Calculated properties

| crystal | symmetry | system | method | strain energy per atom [meV/atom] | ⟨σ_∥⟩ (tension positive) [GPa] |
|---|---|---|---|---|---|
| HgSnCs₂Br₆ | R-3, #148 | ε_biax = +1.2% in the (0001) plane | MACE-MPA-0+D3(BJ) (machine-learned potential) | 1.097 | 0.387 |